Simulation summary

The reaction Si-CH3 + H2 → Si-H + CH4 of one molecule with one Si-CH3 bond in porous organosilicate glass (SiCOH) with two methyl groups to three Si (modelled as Si27C18O45H54) (at one 1.84 Å bond picked for a low transition state, with the attacked Si bonded to 3 O and 1 C, and the leaving C to 3 H and 1 Si at angles of 109°, 111° and 112° to the bond) was studied in r2SCAN+rVV10 (remark: barely checked against measurements; the glass is a bond-switching model; other bonds change too; probably about 0.2 eV too low, to judge by coupled cluster on molecules), where its E(TS) − E(free molecule) − E(empty glass) equals 2.90 eV and its transition-state energy above the molecule's lowest state beside the bond equals 2.96 eV.
FeSi-type RhSi was studied in DFT-PBEsol (remark: not checked against measurements), where its S<sub>F</sub>, summed over both spins equals 4.08 Å⁻², its Fermi velocity averaged over the Fermi surface equals 3.18 ×10⁵ m/s and its Fermi-level DOS per atom equals 0.132 states/(eV atom).
Within RPBE, substitution of Si by S at the coherent interface formed by C54 TiSi<sub>2</sub>(001) and the O-terminated (0001) surface of α-quartz SiO<sub>2</sub> (0.59 nm² per solute atom, 1:1 coincidence of surface unit cells, 0.1° in-plane rotation, strain in SiO<sub>2</sub> of -2.9% and -3.4%, a-axis shortest and c-axis longest) (remark: not checked against measurements; an idealized interface, with no sites tried inside the SiO2) is found to have a solute binding energy at the most stable site relative to a substitutional site in bulk TiSi<sub>2</sub>, negative if bound of -0.87 eV.
gaseous TaHF4 (name: tetrafluorohydridotantalum) was studied in ωB97M-V without VV10//ωB97X-D3(BJ) (remark: not checked against measurements), where its average static electronic dipole polarizability equals 6.16 Å^3.
the reaction Rh(CH3CH(CH2)CH3)F2* → RhF2* + CH3CH(CH2)CH3* on Al/Rh-terminated RhAl(110) was studied in optB88-vdW//rev-vdW-DF2 (remark: this method puts whole depositions too far uphill), where its reaction energy E<sub>rxn</sub>, non-interacting separate adsorbates equals 0.37 eV.
Within DFT (r2SCAN), Pca2₁ ZrO<sub>2</sub> with 3.12% Ba on cation sites, compensated by vacancies on 1.56% of O sites ((001) film, -3% biaxial strain, Zr<sub>31</sub>BaO<sub>63</sub> SQS cell, single domain, axis 1 = long axis, axis 3 ∥ P (fluorite reference)) (remark: not checked against measurements) is found to have an elastic constant C<sub>11</sub> of 433 GPa, an elastic constant C<sub>22</sub> of 349 GPa, an elastic constant C<sub>33</sub> of 387 GPa, an elastic constant C<sub>23</sub> of 144 GPa, an elastic constant C<sub>13</sub> of 133 GPa and an elastic constant C<sub>12</sub> of 194 GPa.
Within LAK on r2SCAN geometries, an O atom (bonded to 2 In and 2 Zn; 3.61 Å from the defect) at interstitial H (charge +1; as a hydroxyl; nearest metals Zn at 2.2 Å, Zn at 2.5 Å, In at 2.6 Å, In at 2.7 Å and Ga at 2.9 Å) in amorphous In-Ga-Zn oxide (In:Ga:Zn = 5:1:6) (remark: such values missed their lab check; a learned potential made the glass) is found to have an electric quadrupole coupling constant C_Q of the O-17 nucleus of 2.01 MHz.
Within r2SCAN+rVV10//rev-vdW-DF2, an adlayer of atomic Mo on Mo/N-terminated β-Mo2N(001) (1.08 nm² cell) (remark: not checked against measurements; at best metastable in rev-vdW-DF2) is found to have an average formation energy per adsorbed species at 20.4 per square nanometre, referred to solid molybdenum of 0.57 eV.
A Zn atom (bonded to 4 O; 2.44 Å from the defect) at interstitial H (charge +1; as a hydroxyl; nearest metals Zn at 2.4 Å, Zn at 2.6 Å, In at 2.7 Å, Ga at 3.0 Å and In at 3.0 Å) in non-crystalline InGaZnO<sub>4</sub> formed by cooling at 270 kelvin per picosecond was studied in DFT (r2SCAN) (remark: such values missed their lab check; a learned potential made the glass; includes a lasting rearrangement of the glass), where its ⁶⁷Zn quadrupole coupling C_Q (eQV_zz/h) equals 19.4 MHz and its η (EFG) equals 0.78.
Within rev-vdW-DF2, Ta(CH<sub>3</sub>O)N* → Ta(CH<sub>3</sub>O)* + N* on ε-TaN(10-11) (N-terminated) (remark: the saddle has no imaginary mode on a rigid slab) is found to have a Ta–N distance in the transition state, breaking bond of 3.39 Å, a net Bader charge of the adsorbate at the transition state of -0.48 e and a ZPE correction to E<sub>a</sub>,fwd of -0.02 eV.
Interstitial Ti in monoclinic HfO2 (P21/c) (in the lowest form on its migration path) was studied in hybrid DFT (HSE06) (remark: not checked against measurements), where its relaxation volume (charge state +2, electron reservoir at the VBM) equals 6.9 Å^3 and its relaxation volume at charge +2, Fermi level at the bottom of the conduction band equals 7.0 Å^3.
Within optB88-vdW//r2SCAN+rVV10, the reaction Hf(MeCp)2Me(OMe) → C14H19HfO* + H* (by C-H scission; Hf(MeCp)2Me(OMe) = methoxo(methyl)bis(methylcyclopentadienyl)hafnium) at a full inhibitor layer of 3-hexyne (bound by hexyne → C6H9* + ½ H2; 3.2 per nm²), less one molecule per cell, on clean ruthenium (0001) surface (A = 1.57 nm² per cell) (remark: not checked against measurements) is found to have a transition-state energy relative to the separated reactants of 0.29 eV, an activation barrier from the adsorbed state of 1.10 eV, a TS energy on the inhibited surface relative to that on the uninhibited surface, each at its best site of 1.87 eV and a reaction energy from the separated reactants to the adsorbed products of -0.25 eV.